First-principles data

Formula; System; Functional; Si–F–Si valence angle [°]
4H-SiC; F–N defect pair (F_C–N_C), 4H polytype, charge 0, C1 symmetry, atom: the defect's F, with 2 Si as neighbours; DFT-r2SCAN; 126